Simulation summary

Task: estimate the r2SCAN+rVV10 result for a shorted parallel-plate capacitor made of (0001)-oriented WZ Zn0.67Mg0.33O and (111)-oriented, carbon-terminated TiC electrodes (8 cation planes thick, ordered alloy with zigzag chains of the rarer cation, rock-salt TiC strained to fit the film, single domain, at the interface that the polarization points away from) (remark: not checked against measurements; the electrode is strained by up to 6.1%; an electrode reconstructed; an interface reacted; the film reconstructed here).
Answer: areal density of contacts between oxygen in the film and titanium in the electrode 11.0 per nm², length of the shortest contact between oxygen in the film and titanium in the electrode 1.85 Å, mean interfacial bond length between film O and electrode Ti 1.96 Å, areal density of contacts between zinc in the film and carbon in the electrode 7.3 per nm², length of the shortest contact between zinc in the film and carbon in the electrode 2.06 Å and mean interfacial bond length between film Zn and electrode C 2.12 Å

Q: What does r2SCAN+rVV10 give for a short-circuited TiN(111)/Hf0.5Zr0.5O2(001)/TiN(111) capacitor with a polar Pca2_1 film and N-terminated electrodes (8 cation planes thick, ordered alloy, rock-salt TiN strained to fit the film, abrupt single-domain model, polarization counted from cubic fluorite, with 1 O added for each outermost cation at its top interface, polarized toward the top interface, at the interface that the polarization points away from) (remark: not checked against measurements; an electrode reconstructed)?
A: The areal density of contacts between oxygen in the film and titanium in the electrode is 8.8 per nm², the length of the shortest contact between oxygen in the film and titanium in the electrode is 1.96 Å, the mean interfacial bond length between film O and electrode Ti is 2.12 Å, the areal density of contacts between hafnium in the film and titanium in the electrode is 5.0 per nm², the length of the shortest contact between hafnium in the film and titanium in the electrode is 3.13 Å and the mean interfacial bond length between film Hf and electrode Ti is 3.51 Å.